Calculated properties

1. OH-terminated amorphous SiO$_{2}$ (4.1 OH nm⁻²), reaction O-H* + Ru(cymene)(chd) → O-Ru(chd)(cymene·H)* (Ru(cymene)(chd) = (1,3-cyclohexadiene)(p-cymene)ruthenium) at a full inhibitor layer of (dimethylamino)trimethylsilane (bound by SiMe3(NMe2) + H* → SiC3H9* + C2H7N; 2.8 per nm²), less one molecule per cell,, 1.45 nm² supercell: r²SCAN+rVV10 (remark: one patch of a glass that a learned potential made; the slab has a lower form) Bader atomic charge of the O atom taking part in the reaction, at the transition state -1.45 e, Bader atomic charge of the H atom taking part in the reaction, at the transition state 0.40 e, Bader atomic charge of the Ru atom taking part in the reaction, at the transition state 0.75 e, Bader atomic charge of the C atom taking part in the reaction, at the transition state -0.10 e